Computed values

Formula  Case  Theory  Remark  Total energy referenced to the monoclinic film [meV per formula unit]
polar Pca2₁ phase of ZrO2 with 12.5 cat.% Gd and compensating vacancies on 3.12% of O sites  lattice-matched to the polar phase's (001) plane under -2% biaxial strain, own minimum-energy orientation, cation disorder from a single Zr28Gd4O62 SQS  DFT-LDA  not checked against measurements  -11.5